Calculated properties

With rev-vdW-DF2, we obtain for ZrBr₄* + AlH₂* → AlH₂Br* + ZrBr₃* over Al-terminated ZrAl₃(110) in the D0_23 structure a d(Zr–Br) at the transition state for the bond being cleaved of 3.71 Å, a d(Br–Al) at the transition state for the incipient bond of 2.38 Å, an imaginary frequency of the transition state (magnitude, rigid slab) of 34 cm-1, a total net Bader charge of the adsorbed species in the TS geometry of -1.79 e and a ZPE correction to the forward barrier of 0.01 eV.